First-principles data

SrPbSe2 (space group P4/mmm) | DFT (PBEsol) | ΔHf -1.31 eV/atom
MgZn7S4Se4 (space group P3m1) | PET-OMat-S (machine-learned potential) | ΔHf -0.83 eV/atom
TlNbF8 (space group Amm2) | WC (remark: doubtful: it includes the strain energy of another functional's geometry) | ΔHf -2.53 eV/atom
La2FeAlSe6 (space group Fm-3m) | MACE-MPA-0 (machine-learned potential) | ΔHf -0.99 eV/atom
Hf5C4O (space group Immm) | DFT (LDA) | ΔHf -1.53 eV/atom
LaCuF4 (space group P4/mmm) | RPA@r2SCAN (remark: doubtful: it includes the strain energy of another functional's geometry) | ΔHf -3.14 eV/atom
Si3Bi4 (space group P-43m) | WC | ΔHf 0.31 eV/atom
Cu2CaGeS2Te2 (space group P1) | DFT (PBEsol) | ΔHf -0.56 eV/atom
cubic inverse perovskite Sr3SiO | DFT (PBEsol) | ΔHf -1.37 eV/atom
Pb2Sc2O5 (space group P4/mmm) | SevenNet-0 (machine-learned potential) | ΔHf -2.31 eV/atom
Fe2CoPd (space group P-6m2) | DFT (LDA) (remark: doubtful: it includes the strain energy of another functional's geometry) | ΔHf 0.15 eV/atom
K3TaSe4 (space group I-42m) | hybrid DFT (HSE06) | ΔHf -1.18 eV/atom